DFT results

formula, method, remark, "log₁₀(k_−1/s⁻¹), reverse step, per site with θ = 1 for each reacting adsorbate, T = 300 °C"
SiCl* → Cl* + Si* on Ni-terminated δ-Ni₂Si(100) (b < a < c setting), harmonic transition-state theory on rev-vdW-DF2, this method missed its lab check on barriers; the surface itself rearranges; the saddle is mainly another motion than the bond's breaking, 8.1